Rb4HI2Cl (Cmmm) by DFT-PBEsol (remark: doubtful: the cell and its end members may not have kept one structure) → enthalpy of mixing ΔH_mix from the Cmmm end members Rb4HCl3 and Rb4HI3 38.16 meV per atom